Calculated properties

pyrochlore Pt2In2O7 by HSE -> theoretical smallest direct band-gap energy E_g,dir 3.82 eV
Li2GaBO4 (No. 82) by r²SCAN -> ΔH_f -2.36 eV per atom
double perovskite Sr2ZnUO6 by HSE -> theoretical smallest direct band-gap energy E_g,dir 3.66 eV
intermetallic GdNi2Ga (No. 51), (001) slab, sites: 1 by RPA, on RPBE's structures -> adsorption energy ΔE_ads of H at the random-phase approximation (RPA) level -0.29 eV, E_ads^RPA(CO) -0.32 eV, RPA relative adsorption energy E_ad(H) − E_ad(CO) 0.03 eV
barium manganese oxide (Ba8Mn8O23) (No. 38) by r2SCAN+U -> ρ 5.91 g/cm3, E_hull (compound itself excluded from the hull) -4 meV atom⁻¹
NiZn15Sn16Sb32 (P-4), no spin by HSEsol -> theoretical E_g 0.00 eV
Ge5Te4Se (I4/mmm) by r2SCAN+rVV10 -> ΔH_f -0.03 eV per atom
barium nickel silicide (BaNi3Si2) (No. 12) by r²SCAN -> cell volume per atom 17.4 Å^3/atom